Q: What does LDA give for Ni6CuAg2In3 (P-6m2)?
A: The DOS within ~0.4 eV of EF is 0.724 states/eV per atom.

Task: estimate the rSCAN result for the In_Ge defect in LiGeTaO5 (C2/c) (1 in every 4 substituted).
Answer: total magnetic moment per cell 1 Bohr magnetons and maximum local spin moment 0.159 Bohr magnetons

Q: What does PBEsol give for Bi4O4TeSe (Cmmm)?
A: The compression modulus is 83 GPa.

Q: What does HSE06 give for a (11-20)-oriented CdHgZnSe3 surface (P3m1) (d_slab = 4.3 Å)?
A: The ionization potential is 6.24 eV.

Task: estimate the PBE result for the V_Y^{0} defect in M'-type YTaO4 (supercell of 24 atoms).
Answer: total magnetic moment per cell 3 Bohr magnetons and maximum local spin moment 0.311 Bohr magnetons

Q: What does LDA give for a (001)-oriented Co3Se4 surface (C2/m) (d_slab = 10.6 Å)?
A: The magnetization M is 0.00 Bohr magnetons per atom.

Q: What does PBEsol give for a (001)-oriented InGaBi2 surface (P-4m2) (d_slab = 9.6 Å)?
A: The surface energy σ is 0.29 J/m².

Task: estimate the PBEsol result for CuIn2O4 (I41/amd).
Answer: DOS within ~0.4 eV of EF 0.528 states/eV per atom, spin polarization near the Fermi level -68.62 % and maximum local spin moment 0.594 Bohr magnetons